Computed values

O_3≡Si• defect near the interface of SiO<sub>2</sub> on the polar faces of 4H-SiC, 4.6 Å into the amorphous SiO2 from interface 1, the Si face, (0001), of 4H-SiC against SiO2, total charge 0, reaction: Si• + H2S → Si-SH + H by r2SCAN+rVV10 (remark: one path at one site in one model; not checked against measurements) → barrier for the forward reaction 0.29 eV, E<sub>TS</sub> − E<sub>FS</sub> 0.06 eV, energy change of the reaction (products minus reactants) 0.23 eV
SiO2 on Si0.5Ge0.5(001) strained to Si, Si dangling bond (backed by two Si and one Ge, a centre of the Pb family) near the interface, 0.9 Å into the Si0.5Ge0.5 from interface 1, total charge 0, reaction: Si-H → bare Si + H on a nearby anion by DFT-HSE06 (remark: one path at one site in one model; this method missed its lab check) → barrier for the forward reaction 2.05 eV, E<sub>TS</sub> − E<sub>FS</sub> 0.10 eV, energy change of the reaction (products minus reactants) 1.96 eV
regular Hf–O bond near the interface of orthorhombic-phase HfO<sub>2</sub>(100) on amorphous SiO<sub>2</sub>, 0.6 Å into the orthorhombic HfO2 from interface 1, total charge 0, reaction: Hf-O + H2O → Hf-OH + H-O by HISS (remark: one path at one site in one model; a route with other bond changes is lower; not checked against measurements) → barrier for the forward reaction 0.95 eV, E<sub>TS</sub> − E<sub>FS</sub> 0.89 eV
As dangling bond with mixed Al/Ga/In back bonds (one of each) near the As-terminated In₀.₅Ga₀.₅As(001)/Al₂O₃ interface, 1.0 Å into the In0.5Ga0.5As from interface 2, the lower As-terminated (001) face of In0.5Ga0.5As against Al2O3, total charge 0, reaction: As-H + NH3 → As-NH2 + H2 by DFT-HSE06 (remark: one path at one site in one model; an end point may not be fully relaxed; more than one step, with one saddle converged; not checked against measurements) → barrier for the forward reaction 2.24 eV